r2SCAN ΔSCF on r2SCAN+rVV10 geometries gives an O atom (in Cl4MoO; bonded to Mo) of reacted MoOCl4 (split into Cl3MoO (on O) and Cl (on Hf)) on amorphous HfO₂ surface with OH at an areal density of 6.7 nm⁻² (0.84 nm⁻² coverage) (remark: its lab check passed, but had no case like this; one small patch, and a learned potential made the glass; other products may be lower) an initial-state contribution to the substrate-referenced oxygen 1s binding-energy shift of 2.13 eV.
optB88-vdW//r2SCAN+rVV10 predicts that the reaction Hf(NMe2)4 → Hf(NMe2)3* + NMe2* (Hf(NMe2)4 = tetrakis(dimethylamido)hafnium) at a full inhibitor layer of diethyl sulfide (bound by Et2S → C2H5S* + C2H5*; 2.7 per nm²), less one molecule per cell, on bare tungsten(110) (cell footprint 1.48 nm²) (remark: not checked against measurements; from a constrained structure, not a true saddle; the inhibitors move aside, over an unknown barrier; the top may be a constrained point on the way into the layer) has a transition-state energy referenced to the reactants at infinite separation of -0.16 eV and an increase in TS energy caused by the inhibitor, relative to the uninhibited surface, each at its best site of 2.81 eV.
r2SCAN ΔSCF on r2SCAN+rVV10 geometries gives a Si atom (in C3H9Si; bonded to 3 C, and to O of the surface) of the adsorbed product of the step O-H* + SiMe3(NMe2) → O-SiMe3* + HNMe2 on amorphous InGaZnO4 with 6.9 OH per nm² (coverage 0.86 per nm²) (remark: its lab check passed, but had no case like this; one small patch, and a learned potential made the glass; the surface is metastable, as it has a lower form; the product may have lower forms) a binding energy Eb of the silicon 2p3/2 level with respect to the vacuum level of the surface without adsorbates (calibrated to one measured line) of 105.18 eV.
HSE06 predicts that the C_Si–Al_Si complex in low quartz (SiO₂) (charge 0, spin 1/2, about C1 symmetry, nucleus: Si with 4 O at 1.60 to 1.66 Å, 1.66 Å from the atom with the most spin) has a Voronoi atomic spin population ρ of -0.003 electrons, a site-projected net spin of s character (PAW sphere) of -0.004 electrons, a net p-electron spin within the atom's projector augmented-wave sphere of -0.009 electrons and a d-projected spin magnetization within the atom's PAW sphere of 0.003 electrons.
r²SCAN predicts that an Al_Hf center in HfZrO₄ (Cmmm) (remark: this charge state isn't settled) has a local magnetic moment on the Al atom in charge state +2, within its PAW sphere of -0.01 μ_B.
HSE06 ΔSCF on r2SCAN geometries predicts that an O atom (neighbours Zn at 1.95 Å (which has 4 O), Zn at 1.96 Å (4 O), Zn at 2.06 Å (4 O), Zn at 2.10 Å (4 O)) in amorphous In-Zn oxide (In:Zn = 1:5) (defect-free, quenched sample 2) (remark: not checked against measurements; a learned potential made the glass) has an O 1s core-level binding energy shift relative to the O average in the defect-free film of 0.34 eV.
HSE06 predicts that the S_Si–C_Si complex in diamond cubic Si (Fd-3m) (charge +1, spin 1/2, about C3v symmetry, nucleus: Si with 4 Si at 2.35 to 2.37 Å, 3.37 Å from the atom with the most spin, mean of 3 alike) (remark: sensitive to the k-mesh) has a Voronoi atomic spin population ρ of 0.044 electrons, a site-projected net spin of s character (PAW sphere) of 0.004 electrons, a net p-electron spin within the atom's projector augmented-wave sphere of 0.018 electrons and a d-projected spin magnetization within the atom's PAW sphere of 0.001 electrons.
PBEsol + defect scattering theory gives a P_Ru center in RuAl (Pm-3m) (remark: not checked against measurements) a residual resistivity per atomic percent in the dilute limit of 9.84 μΩ cm per at.%.